Calculated properties

Bi substituting for S in free-standing monolayer 2H-WS₂ by r²SCAN+rVV10 (remark: a lower bound, as the guest's own compounds aren't counted; not checked against measurements) → E^f[D^0] at the W-rich limit, with solid Bi as the Bi reservoir 1.76 eV, E^f[D^0] at the S-rich limit, with solid Bi as the Bi reservoir 3.04 eV
vanadium-for-tungsten substitution paired with an adjacent hydrogen adatom in free-standing 2H-phase monolayer WSe₂ by hybrid DFT (HSE06) (remark: the same atoms are lower as another defect; a hybrid suits the metal reservoir poorly; a lower bound, as the guest's own compounds aren't counted; not checked against measurements) → W-rich neutral formation energy relative to bcc V for V and gas-phase H₂ for H 0.36 eV, Se-rich neutral formation energy relative to bcc V for V and gas-phase H₂ for H -1.58 eV